Calculated properties

formula & space group & theory & lowest direct band-to-band transition energy minus band gap in DD-r2SCANH [eV] \\
\hline
LiBeSb & F-43m, no. 216 & DD-r²SCANH with spin-orbit coupling & 1.00 \\
Ga4GeO4 & I-4, no. 82 & DD-r²SCANH with spin-orbit coupling & 0.40 \\